At the HSE06 on r2SCAN geometries level, an H atom (of a hydroxyl; nearest O at 0.969 and 2.55 Å; its O has Ga at 2.04 Å (which has 5 O), In at 2.23 Å (6 O), In at 2.32 Å (6 O)) at interstitial H (charge -1; as a hydroxyl; nearest metals Ga at 2.5 Å, In at 2.7 Å, In at 2.9 Å, In at 2.9 Å and In at 3.0 Å) in amorphous In-Ga-Zn oxide (In:Ga:Zn = 3:2:1) (remark: such values missed their lab check, which had only other elements; a learned potential made the glass; it may ionize in a larger cell; metals trap two of the electrons, and in HSE06 such forms are almost never as stable as charge +1; includes a lasting rearrangement of the glass) shows a quadrupole coupling C_Q of ²H of 0.294 MHz and a field-gradient asymmetry η of 0.05.
According to r2SCAN, an H atom (neighbours Zn at 1.68 Å (which has 4 O), Ga at 1.80 Å (5 O); nearest O at 2.51 and 2.53 Å) at interstitial H (charge -1; as H on metal; nearest metals Zn at 1.7 Å, Ga at 1.8 Å, Zn at 3.1 Å, Zn at 3.2 Å and Ga at 3.2 Å) in amorphous oxide of Ga and Zn in the atomic ratio 1:1 (remark: such values missed their lab check, which had only other elements; a learned potential made the glass; usually not the lowest form at this charge) has a quadrupole coupling C_Q of ²H of 0.046 MHz and a field-gradient asymmetry η of 0.66.